formula & space group & system & theory & remark & result \\
\hline
Y3Pd2Al7 & #166 & uniaxial strain ∥ [0001]: +1% & r²SCAN & - & average Poisson strain -0.245 % \\
SrIn & #194 & - & HSE & - & modulus of rigidity (Hill average) 13.45 GPa; VRH Young's modulus 33.39 GPa; relative energy E_rel (reference: R-3m structure) 42.65 meV per atom; Poisson's ratio (Voigt–Reuss–Hill average) 0.241; longitudinal acoustic velocity (polycrystalline average) 3.141 km/s; polycrystalline transverse sound velocity 1.835 km/s \\
copper(I) dicyanamide & #62 & -2% (001) biaxial strain & r²SCAN & doubtful & hole effective mass mh* harmonically averaged over directions 3.106 m_0 \\
SnMnO4 & P21/c & - & r²SCAN & - & calculated minimum direct band gap 1.618 eV \\